Computed values

Calculations on a (100)-oriented surface of Ag2 Ge1 S1 Se2 (Cmc21) (12.1 Å thick) with PBEsol yield a surface energy σ of 0.1 J/m².
With r2SCAN+SOC, we obtain for Al1 Nb6 Pt1 (Pm-3) a density of states within about 0.4 eV of the Fermi energy of 1.112 states/eV per atom.
Calculations on Ga on the In site (GaIn) in Ag3 In1 (C2/m) (1-in-8 replacement) with PET-OMat-S (machine-learned potential) yield a ΔE_sub of 0.2 eV.
Calculations on Ag on the Au site (AgAu) in Au1 Zr1 (P4/mmm) (1-in-16 replacement) with r2SCAN+SOC (remark: doubtful: it includes the strain energy of another functional's geometry) yield a ΔE_sub of 1.0 eV.
Calculations on a neutral N interstitial defect (N(i)) in Ag7 Au4 Sb1 (C2/m) (vs. pure elements, 36 atoms/cell) with r2SCAN yield a ΔE_f of 2.9 eV.
With r2SCAN, we obtain for Re on the Mn site (Re(Mn)) (next to 6 Mn and 8 V) in Al1 Mn3 V2 (P4/mmm) (1-in-12 replacement) (remark: doubtful: it includes the strain energy of another functional's geometry) a ΔE_sub of -0.4 eV.
With r2SCAN, we obtain for a (110)-oriented surface of K2 Li2 Sn1 Te4 (Fmm2) (4.3 Å thick) a conduction band minimum below the vacuum level of 3.6 eV.
With r2SCAN, we obtain for a (100)-oriented surface of La7 Sr1 (Immm) (9.2 Å thick) a surface energy σ of 0.8 J/m².
With WC, we obtain for Ge4 Pd3 Pt1 Zr4 (Pm) a density of states within about 0.4 eV of the Fermi energy of 0.312 states/eV per atom.
With optB88-vdW, we obtain for Ga on the Zn site (GaZn) in C2 Nb4 P1 Zn1 (P-6m2) (1-in-4 replacement) a density of states within about 0.4 eV of the Fermi energy of 0.357 states/eV per atom.
Calculations on a (10-11)-oriented surface of Mo3 N2 (R-3c) (6.2 Å thick) with r2SCAN+SOC yield a density of states within about 0.2 eV of the Fermi energy of 0.602 states/eV per atom.
Calculations on Be1 Hg1 S2 (I-42d) with WC yield an effective mass of electrons of 0.20 m_0.
Calculations on Mg on the Ag site (MgAg) in Ag2 Au1 In1 (I4/mmm) (1-in-18 replacement) with r2SCAN yield a cell parameter a of 4.096 angstrom, a c-axis lattice parameter of 8.776 angstrom, an average distance from the dopant site to its 12 nearest neighbors of 2.962 angstrom and a relative change in volume per atom of 0.369 %.
With r2SCAN, we obtain for Sn on the Mg site (SnMg) in Al1 B4 Mg1 (P6/mmm) (1-in-4 replacement) a density of states within about 0.4 eV of the Fermi energy of 0.101 states/eV per atom.
With r2SCAN, we obtain for ordered Zr0.5Ti0.5MoC2 (C2/m) a density of states within about 0.2 eV of the Fermi energy of 0.314 states/eV per atom.
With HSE06, we obtain for a neutral vacancy on the La sublattice (VLa) (14-fold site) in C2 In3 La9 (P-3m1) (vs. pure elements, 28 atoms/cell) (remark: doubtful: it includes the strain energy of another functional's geometry) a ΔE_f of 2.3 eV.
Calculations on Ag4 Fr3 Rb1 (Pmmm) with r2SCAN yield a cell parameter a of 4.440 angstrom, a cell parameter along the b axis of 6.288 angstrom, a c-axis lattice parameter of 12.55 angstrom, a ρ of 5.622 g/cm^3, an average nearest-neighbor distance ⟨d_NN⟩ of 3.790 angstrom and a mean Ag–neighbor distance (8 nearest neighbors) of 3.847 angstrom.
With LDA, we obtain for a sheet of HgB2C8N8 (P-3m1) (2 layers) a conduction band minimum below the vacuum level of 5.4 eV.
Calculations on CsKTe3 (Cmc21) with PET-OMAD-S (machine-learned potential) yield an enthalpy of formation of -0.7 eV/atom.
With HSE06, we obtain for a (11-20)-oriented surface of Al2 Ca1 Pd4 Y1 (P-6m2) (8.6 Å thick) a density of states within about 0.2 eV of the Fermi energy of 0.414 states/eV per atom.
Calculations on Bi substituting for As (site 2 of 3) in Ga4Al2PAs5 (R3) (1 in 20) with PBEsol yield a ΔE_sub of 1.2 eV.
With PBEsol, we obtain for the (11-20) surface of TlMnSbI6 (P312) (3.8 Å film) an ionisation energy of 5.8 eV.
Calculations on the (010) surface of Al5P4As (Cm) (5.8 Å film) with MACE-MPA-0 (machine-learned potential) yield a surface energy σ of 0.8 J/m².
Calculations on a (110)-oriented surface of Ag1 Ba5 (P4/mmm) (5.9 Å thick) with r2SCAN+SOC yield an electron work function of 2.3 eV.